compound, space group, system, method, remark, result
Ge4P2BrCl, -, "isolated sheet, +6% in-plane uniaxial strain perpendicular to the shortest lattice vector", DFT (LDA), doubtful, m_h* (harmonic average over directions) 0.494 m_0
SnCaF6, R-3, -, revPBE, doubtful, m_h* (harmonic average over directions) 6.636 m_0
Hg2ClI, I4mm, -, r2SCAN+D3(BJ), -, m_h* (harmonic average over directions) 0.829 m_0
TaInSn2O6, P4/mmm, -, r2SCAN+rVV10, -, m_h* (harmonic average over directions) 0.674 m_0
VAsO5, P-1, (001) in-plane biaxial strain of +3%, PBE+D3(BJ), doubtful, m_h* (harmonic average over directions) 7.401 m_0
AlGaIn2P4, I-4, (100) in-plane biaxial strain of +2%, DFT-PBEsol, -, m_h* (harmonic average over directions) 0.205 m_0; strain-induced change in total energy 5.834 meV per atom; direction-averaged in-plane stress σ_ip (positive for tension) 2.055 GPa
Zn2Pb4SeTe5, Pm, uniaxially strained by +1% along [100], DFT-PBE, doubtful, m_h* (harmonic average over directions) 0.363 m_0
Sc2GeSiO7, Cm, in the In2GeSiO7 lattice, DFT (LDA), doubtful, m_h* (harmonic average over directions) 2.977 m_0
SnSi4C5, P3m1, "+4.5% strain along [11-20], no Poisson relaxation", GFN1-xTB (tight binding), -, m_h* (harmonic average over directions) 1.057 m_0; strain-induced change in total energy 27.20 meV per atom; uniaxial normal stress (compression negative) 15.92 GPa
WSnO5, Cc, -, DFT-PBEsol, doubtful, m_h* (harmonic average over directions) 5.877 m_0
Cd2Y2KCsN4, I-42m, "+1.6% (001) biaxial strain, out-of-plane dimension fixed", r2SCAN+rVV10, -, m_h* (harmonic average over directions) 1.828 m_0
MoSSe, P-6m2, +4.5% shear deformation between [11-20] and [1-100], GFN1-xTB (tight binding), doubtful, m_h* (harmonic average over directions) 1.478 m_0
SnTiCd2O6, R3, "+2% (0001) biaxial strain, out-of-plane dimension fixed", DFT-PBEsol, doubtful, m_h* (harmonic average over directions) 1.404 m_0
Hf2SnGeO8, Cmmm, +1% biaxial strain in the (001) plane, SCAN, -, m_h* (harmonic average over directions) 1.798 m_0
PbGeO2, P4/nmm, -, DFT (LDA), -, m_h* (harmonic average over directions) 1.792 m_0
AgK5Se3, P-62m, -, PW91, doubtful, m_h* (harmonic average over directions) 4.071 m_0
LaCs3Br6, Fm-3m, in the Cs3YBr6 lattice, MS2, doubtful, m_h* (harmonic average over directions) 2.509 m_0
Co3LaB4O12, R32, (0001) in-plane biaxial strain of +3%, DFT-PBEsol, -, m_h* (harmonic average over directions) 2.110 m_0; strain-induced change in total energy 20.64 meV per atom; direction-averaged in-plane stress σ_ip (positive for tension) 12.05 GPa
Ca3BN2Br3, R32, "+3% (0001) biaxial strain, out-of-plane dimension fixed", DFT-PBEsol, doubtful, m_h* (harmonic average over directions) 3.559 m_0
AlLiSe2, R3m, -, PBE+D3(BJ), -, m_h* (harmonic average over directions) 0.649 m_0; G_VRH 17.27 GPa; VRH-averaged elastic modulus E 45.30 GPa; single-crystal elastic constant C11 79.28 GPa; single-crystal elastic constant C12 34.52 GPa
cubic perovskite ZnKF3, -, uniaxially strained by -2.25% along [001], DFT (r2SCAN), doubtful, m_h* (harmonic average over directions) 1.117 m_0
SnGe2N4, R3m, -, DFT-PBE, doubtful, m_h* (harmonic average over directions) 1.170 m_0
Ga7P2As5, R3m, -, DFT-PBEsol, -, m_h* (harmonic average over directions) 0.111 m_0
ZrAl2O5, Cmcm, (001) in-plane biaxial strain of +3%, DFT-PBEsol, -, m_h* (harmonic average over directions) 1.090 m_0; strain-induced change in total energy 18.27 meV per atom; direction-averaged in-plane stress σ_ip (positive for tension) 8.557 GPa
HgCd5S5Se, P3m1, -, LAK, -, m_h* (harmonic average over directions) 0.429 m_0
In2SeS, -, sheet, PBE+D3(BJ), doubtful, m_h* (harmonic average over directions) 3.524 m_0
cubic ZrBaO3, -, (001) in-plane biaxial strain of -3%, DFT-PBE, doubtful, m_h* (harmonic average over directions) 1.216 m_0
BaSrHf2O6, P4/mmm, +4.5% shear strain between [001] and [110], GLLB-SC, doubtful, m_h* (harmonic average over directions) 1.729 m_0
Sc2YLaO6, P-3m1, "+3% (10-10) biaxial strain, out-of-plane dimension fixed", DFT (LDA), -, m_h* (harmonic average over directions) 1.512 m_0
FePI, Pmn21, -, PBEsol+U, -, m_h* (harmonic average over directions) 0.458 m_0; G_VRH 72.94 GPa; VRH-averaged elastic modulus E 173.9 GPa; Hill-averaged Poisson ratio 0.192; polycrystalline longitudinal sound velocity 5.321 km s⁻¹
BaLiB3S6, Cc, -, DFT-PBE, -, m_h* (harmonic average over directions) 1.818 m_0
GaAl3N4, P3m1, +3% shear deformation between [1-100] and [0001], DFT-PBE, -, m_h* (harmonic average over directions) 0.816 m_0; strain-induced change in total energy 3.182 meV per atom; shear component of the stress tensor 3.114 GPa